According to r²SCAN+rVV10, C26H24CuN6O6 (P-1) has an energy above the convex hull of 203 meV atom⁻¹, a crystal binding energy relative to isolated atoms of 5.08 eV atom⁻¹ and a ρ_calc of 1.61 g/cm³.
At the r2SCAN level, BaSr2Ga4 (Immm) shows a density of electronic states at εF of 0.75 per eV per atom.